DFT results

[HSE] La2O6SrTi (C2/m): avg. NN distance at the Sr site (6 neighbors) = 2.441 Å
[r2SCAN+rVV10] Br6Ge2Sr (C2/m): avg. NN distance at the Sr site (6 neighbors) = 3.017 Å